Q: What does HSE06 give for orthorhombic Ca<sub>2</sub>Ni<sub>2</sub>Zn (space group Immm) ((100) biaxial strain, ε = +0.8%)?
A: The softest optical mode frequency at q = 0 (negative if unstable) is 91.72 1/cm.